Calculated properties

Crystal; System; Functional; Remark; Entropy at 298 K and 1 bar relative to the separated reactants [J/(mol K)]
the reactant complex of the gas-phase reaction MoCl5 + cyclo[NHSiH2NHSiH2] → Mo(NHSiH2NHSiH2Cl)Cl4; "doublet; second reactant: a molecular model of a silazane ring of two Si; surface modeled: silicon nitride"; ωB97X-D3(BJ); a structure keeps a stray imaginary mode; -183.7